Calculated properties

Re diffusing by the vacancy mechanism in tetragonal Nb4N3 (space group I4/mmm) (on the Nb sublattice, in a pair with one Nb vacancy) was studied in r2SCAN (remark: this method missed its lab check), where its Ea for diffusion at constant cv equals 3.55 eV. monoclinic (P21/c) ZrO2 with Al on 6.25% of cation sites and Cl on 3.12% of anion sites (cell and ions relaxed to zero stress, single Zr30Al2O62Cl2 SQS cell) was studied in PBEsol (remark: not checked against measurements), where its one third of the trace of the optical dielectric tensor equals 5.21. Within HISS, a regular As-As bond with 2 added H atoms near the Al2O3/As-terminated In0.5Ga0.5As(001) interface (interface 2: In0.5Ga0.5As(001)/Al2O3, lower In0.5Ga0.5As face, As termination, 1.2 Å into In0.5Ga0.5As) (remark: one site in one model; one charge is only metastable; the same calculation in HSE06 missed its lab check) is found to have an energy of the +1/0 transition level relative to the valence-band edge of In0.5Ga0.5As of -0.39 eV. The ligand transfer F* + Sn(acac)2 → acac* + SnF(acac), which hands acac to a top Hf atom (originally bonded to 6 F) on amorphous HfOF2 (1.39 nm² cell) was studied in r²SCAN+rVV10 (remark: one site of one small amorphous model), where its zero-point energy correction to the activation barrier, relative to the adsorbed state equals -0.01 eV, its zero-point energy correction to the transition-state energy, relative to the separated reactants equals -0.01 eV, its zero-point vibrational energy correction to the adsorption energy before reaction equals 0 eV and its ZPE correction to the reaction energy (separated reactants → separated products) equals 0.00 eV. Within r²SCAN+rVV10, the reaction Ga(C2H5)3(g) → Ga(C2H5)2* + C2H5* (dissociative adsorption; Ga(C2H5)2 goes to the As atom and C2H5 to the Al atom) at two bonded surface atoms (bare Al and bare As) on AlAs(110) clean surface (surface supercell of 1.36 nm²) (remark: this method missed its lab check on barriers; a lower path may exist) is found to have a transition-state energy relative to the adsorbed state of 0.23 eV, a relative energy of the transition state (zero = separated reactants) of -1.34 eV, a reverse barrier of 0.56 eV and an Ea,overall (largest energy increase from any state to a later one) of 0.23 eV. Within PBEsol on rescaled r²SCAN geometries, B migration by the interstitial mechanism in TiSi2 (space group Cmcm) (on the way B takes a site of Si and pushes that atom out) (remark: not checked against measurements; one hop wasn't confirmed by a DFT saddle, so a barrier may be higher; reaching this path from the most stable site may cost more) is found to have a diffusion barrier in the (010) plane without zero-point correction of 1.47 eV and a migration energy Em within the (010) plane including r2SCAN ZPE of 1.43 eV. The Ga–Li complex (GaAl–LiAl) in wurtzite aluminium nitride (charge +1, spin 3/2, about Cs symmetry, nucleus: Al with 4 N at 1.87 to 1.89 Å, 3.81 Å from the atom with the most spin, mean of 2 alike) was studied in HSE06 (remark: the isotropic part lacks core polarization), where its aluminum-27 A-tensor principal value closest to zero equals -8.03 MHz, its ²⁷Al principal hyperfine constant Aii (middle in magnitude) equals -9.17 MHz and its ²⁷Al principal hyperfine constant Aii (largest in magnitude) equals -9.31 MHz. An O atom (neighbours Zn at 1.96 Å (which has 4 O), Zn at 1.97 Å (4 O), Zn at 2.04 Å (4 O), Zn at 2.05 Å (4 O)) in amorphous Ga-Zn oxide (Ga:Zn = 1:5) (defect-free, quenched sample 6) was studied in r²SCAN ΔSCF (remark: not checked against measurements; a learned potential made the glass), where its ΔEB(O 1s) with respect to the pristine-film O average equals 0.43 eV. Co on the Ru site at the coincidence interface between RuAl(110) and O-terminated α-quartz SiO2(0001) (substituting at the Ru site of greatest compression, areal density one solute per 1.26 nm², 10:6 cell matching, rotation angle 0°, SiO2 in-plane strains of 1.1% and -1%) was studied in r2SCAN (remark: not checked against measurements; an idealized interface, with no sites tried inside the SiO2; the partner has distorted; the host has moments that may be an artifact; the interface was relaxed in a higher electronic state), where its segregation energy relative to a substitutional site in bulk RuAl (negative = favorable segregation) equals -0.27 eV. Within r²SCAN with semicore states, an O atom (bonded to 1 Ga and 3 Zn at 1.81 to 2.13 Å) in amorphous mixed oxide of indium, gallium and zinc in the atomic proportions 2:1:3 (defect-free quenched configuration #5) (remark: such values missed their lab check; a learned potential made the glass) is found to have an electric quadrupole coupling constant C_Q of the O-17 nucleus of 4.15 MHz. Within r²SCAN on r²SCAN+rVV10 geometries, a surface O atom (bonded to H and Hf, and to Hf of the adsorbate; accepting an H bond from O, donating an H bond to O; 2.3 Å below the adsorbate-free surface's top heavy atom) beside the adsorbed product of the step O-H* + O-Hf(C5H5)(NMe2)2* → (O)2Hf(C5H5)(NMe2)* + HNMe2 (earlier: HfCp(NMe2)3 binds at O-H and loses NMe2 as HNMe2) on amorphous HfO2 with 6.7 OH groups/nm² (adsorbed at an areal density of 0.84/nm²) (remark: one small patch, and a learned potential made the glass; the product may have lower forms) is found to have a Bader charge on O in the ground state of -1.31 e and a q_Bader(O) with the core hole (hole charge included) of -0.82 e. the reaction AlH(CH3)2* → AlH(CH3)* + CH3* on Al/Sc-terminated Al3Sc(111) precovered with 3.0 (Cp) per nm² (2.03 nm² cell) was studied in rev-vdW-DF2 (remark: the surface itself rearranges; may include a further rebuilding of the surface), where its Al-C separation at the saddle point for the dissociating bond equals 2.58 Å, its TS imaginary mode frequency with a frozen slab (absolute value) equals 133 1/cm, its Bader charge on the adsorbate in the transition state (net) equals -1.00 e and its change in forward activation energy on including zero-point energy equals 0.00 eV. Within r2SCAN, Cu on Mo at the coincident-site interface of tetragonal MoSi2 (110) and β Si3N4 (0001) (solute on the most open Mo site, one per 0.53 nm², 3:1 cell match, 29.9° rotation, Si3N4 strain 3.1% and 2.8%) (remark: not checked against measurements; an idealized interface, with no sites tried inside the Si3N4) is found to have a segregation energy relative to a substitutional site in bulk MoSi2 (negative = favorable segregation) of -3.06 eV. The P–O complex (P_Si–O_i) in beta-trisilicon tetranitride (space group P63/m) (charge 0, Cs symmetry, local vibrational mode: the 3rd highest of 3, mostly of atoms other than the defect's P and O, in a phonon gap) was studied in PBEsol at r²SCAN's lattice (remark: its lab check passed, but had no case like this), where its harmonic frequency ω equals 792 1/cm. Within r²SCAN ΔSCF on r²SCAN+rVV10 geometries, a C atom (in C5HF6O2; bonded to O and 2 C; one of 2 alike) of reacted hexafluoroacetylacetone (enol) (split into C5HF6O2 (on Zn) and H (on O)) on hydroxylated wurtzite ZnO(10-10), with 3.0 terminal OH, 3.0 bridging OH and 3.0 H2O per nm² (coverage 0.75 per nm²) (remark: its lab check passed, but had no case like this; other products may be lower; less sure, as electrons probably drifted into a level that the hole pulls down) is found to have an EB(C 1s) (adsorbate-free surface E_vac = 0, calibrated to one experimental line) of 292.20 eV. Within TASK, the oxygen vacancy (V_O) close to the interface of arsenic-terminated GaAs(001) with Al2O3 (a-Al2O3 region, 2.5 Å from interface 1 (top face of As-terminated GaAs(001) facing Al2O3), 3-fold coordinated to Al) (remark: one site in one model; a lower structure may be missing; the same calculation in HSE06 missed its lab check) is found to have a Hubbard U of the defect level, U_eff, with q = +1 as the middle charge state of -0.28 eV. Within RPBE on rescaled r²SCAN geometries, a free-standing 4.01 nm thick (110) film of RuAl (space group Pm-3m) (19 atomic layers, 300 K, current along [1-10]) (remark: not checked against measurements; a slightly lower magnetic state may exist) is found to have a ballistic-limit G/W (chemical potential shift Δμ = -0.2 eV) of 53.8 G₀/nm, a ballistic-limit G/W (chemical potential shift Δμ = -0.1 eV) of 51.5 G₀/nm, a ballistic-limit G/W (chemical potential shift Δμ = +0.1 eV) of 44.9 G₀/nm and a ballistic-limit G/W (chemical potential shift Δμ = +0.2 eV) of 37.6 G₀/nm. The reaction La-O + CH3OH → La-OCH3 + H-O of one molecule with one La-O bond in amorphous La2O3 (at one 2.36 Å bond picked for a low transition state, with the attacked La bonded to 6 O, and the leaving O to 4 La at angles of 98°, 102° and 103° to the bond) was studied in rev-vdW-DF2 on r²SCAN+rVV10 geometries (remark: the same calculation in r2SCAN+rVV10 missed its lab check on reaction energies; a learned potential made the glass; other bonds change too; the search is unsure in glasses with a metal; the molecule falls apart with no barrier; the attacked bond doesn't fully break), where its ΔrE relative to the infinitely separated molecule and glass, negative if exoergic equals -0.73 eV. Within r2SCAN, an O atom (bonded to 1 In and 3 Zn; 3.00 Å from the defect) at an O vacancy holding two H (charge +2; as one H on metal and a hydroxyl; the missing O was bonded to 1 In and 3 Zn; nearest metals Zn at 1.9 Å, Zn at 2.0 Å, In at 2.2 Å, Zn at 2.2 Å and Zn at 2.8 Å) in indium zinc oxide (amorphous, 1 In per 2 Zn) (remark: such values missed their lab check; a learned potential made the glass) is found to have an electric quadrupole coupling constant C_Q of the O-17 nucleus of -3.79 MHz and a quadrupole asymmetry parameter η of 0.40. Within r²SCAN ΔSCF, a Ga atom (neighbours O at 1.85, 1.87 and 1.87 Å; H at 1.60 Å; nearest metal Ga at 3.08 Å; 1.6 Å from the defect) at an O vacancy holding two H (charge 0; as two H on metals; the missing O was bonded to 3 Ga; nearest metals Ga at 1.7 Å, Ga at 2.1 Å, Ga at 2.9 Å, Ga at 3.2 Å and Ga at 3.5 Å) in amorphous form of Ga2O3 (remark: not checked against measurements; a learned potential made the glass) is found to have a ΔEB(Ga 2p) with respect to the pristine-film Ga average of 0.45 eV. Within collision-limit rate theory on CCSD(T)//ωB97X-D3(BJ), the gas-phase ligand exchange HfH2Cl2 + BH3 → HfH3Cl + BH2Cl (remark: not checked against measurements; no saddle was found, and the real rate may be far lower; the pair may be trapped as a complex) is found to have an upper bound on log10(k∞/cm³ molecule⁻¹ s⁻¹) at 100 °C of -26.4, an upper bound on log10(k∞/cm³ molecule⁻¹ s⁻¹) at 200 °C of -22.7, an upper bound on log10(k∞/cm³ molecule⁻¹ s⁻¹) at 300 °C of -20.2 and an upper bound on log10(k∞/cm³ molecule⁻¹ s⁻¹) at 400 °C of -18.5. Within HSE06, Mn replacing Zr (MnZr) in monoclinic zirconium oxide (space group P21/c) (N↑ − N↓ equivalent to 3 μB at q = 0 and 4 μB at q = -1) (remark: such values missed their lab check) is found to have an emission FWHM at 0 K for electron capture in charge state 0 of 0.63 eV. Within r2SCAN, an O atom (bonded to 2 Ga and 1 Zn; 3.72 Å from the defect) at an O vacancy with two H 2.2 and 4.7 Å away (charge +2; as one H on metal and a hydroxyl; the missing O was bonded to 2 In, 1 Ga and 1 Zn; the metals nearest to the vacant site are Zn at 2.0 Å, Ga at 2.1 Å, In at 2.5 Å, In at 2.9 Å and Ga at 3.2 Å) in amorphous mixed oxide of indium, gallium and zinc in the atomic proportions 1:2:1 (remark: not checked against measurements; a learned potential made the glass; without the cell's charged background, about 0.2 eV higher per unit of positive charge; with the core hole its sign may differ) is found to have an initial-state chemical shift of the O 1s binding energy from its mean in the defect-free film of 0.28 eV and an O 1s binding energy shift in the initial-state approximation, relative to the same atom without the defect of -0.06 eV. The Sn–Zn complex (SnGa–ZnGa) in monoclinic indium gallium zinc oxide (InGaZnO4) (space group P2/m) (Ga and Zn ordered in rows, charge +1, spin 1/2, about C1 symmetry, nucleus: O with 1 Ga at 1.94 Å and 2 Zn at 2.06 to 2.11 Å, with the most spin) was studied in HSE06, where its oxygen-17 hyperfine interaction tensor eigenvalue closest to zero equals 66.7 MHz, its ¹⁷O principal hyperfine coupling constant (middle by magnitude) equals 67.0 MHz, its ¹⁷O principal hyperfine coupling constant (largest in magnitude) equals -294 MHz and its core contribution to the ¹⁷O Fermi contact term equals 104 MHz. the gas-phase dissociative electron attachment e⁻ + LaEt2(NH2) → LaEt(NH2) + C2H5⁻ was studied in ωB97M-V//ωB97X-D3(BJ) (remark: not checked against measurements), where its 0 K thermochemical limit for the reaction equals 2.90 eV. Within HSE06-D3(BJ)//r²SCAN+rVV10, the reaction NH3 → NH2* + H* (dissociative adsorption) on bare InAs(110) (1.57 nm² cell) (remark: r2SCAN+rVV10 missed its lab check on barriers) is found to have a transition-state energy relative to the adsorbed state of 2.23 eV, a relative energy of the transition state (zero = separated reactants) of 1.07 eV and a reverse barrier of 0.49 eV. Within r2SCAN, As replacing Ga (AsGa) in zinc-blende gallium(III) phosphide (energetically preferred configuration in each charge state) (remark: not checked against measurements) is found to have a (+/0) thermodynamic transition level above the valence band edge of 0.85 eV, a pressure coefficient of ε(+1/0) − EV of 15 meV/GPa and a shift per unit pressure of the (+1/0) trap depth measured from the conduction band edge, EC − ET of -34 meV/GPa. A suspended (111)-oriented film, 0.64 nm in thickness, of cubic triniobium aluminide (Nb3Al) (space group Pm-3n) (thickness 9 atomic layers, two Al-terminated surfaces, T = 300 K, I ∥ [1-21]) was studied in PBEsol + non-self-consistent spin-orbit coupling on rescaled r²SCAN geometries (remark: not checked against measurements), where its ballistic conductance divided by width (Gb/W) equals 3.59 G₀/nm, its Sharvin conductance per unit cross section GSh/A equals 0.439 ×10¹⁵ S/m², its ballistic G/A as a fraction of the bulk value equals 0.466 and its CRTA conductivity divided by the bulk value at identical τ equals 0.368. the gas-phase dissociative electron attachment e⁻ + AcOnBu → CH3C(O)OCH2⁻ + nPr (parent molecule: butyl acetate) was studied in CCSD(T)//ωB97X-D3(BJ) (remark: not checked against measurements), where its 0 K thermochemical limit for the reaction equals 3.24 eV. Within ωB97X-D3(BJ), the homogeneous gas-phase protolytic reaction between SiH2ClOCH3 and CH3OH producing SiH2(OCH3)2 and HCl is found to have a R_Si–Cl (reacting bond in reactant 1) of 2.06 Å, a MBO of the reacting Si–Cl bond in reactant 1 of 1.13, a Hirshfeld stockholder charge of the first reactant's silicon atom of 0.41 e, a length of the hydrogen–oxygen bond that reacts in the second reactant of 0.96 Å and a Mayer's bond order for the reacting hydrogen-oxygen bond in the second-listed reactant of 0.98. Within LDA, an antiparallel-oriented AlSe-on-SnS2 heterobilayer (GaSe-type AlSe), AbC-BaaB (stacking order: bottom → top, anions: uppercase, in-plane lattices: strained to match) (remark: not checked against measurements) is found to have an Ev vs. top-surface vacuum level of -6.001 eV and an E_CBM w.r.t. the vacuum above the top surface of -5.413 eV. SiBr3Cl* → SiBr2Cl* + Br* on the Si-terminated (10-11) surface of hexagonal MoSi2 was studied in rev-vdW-DF2 (remark: this method missed its lab check; the surface itself rearranges), where its transition-state energy relative to the adsorbed reactant equals 0.56 eV and its apparent activation energy relative to the gas-phase reactant equals 0.03 eV.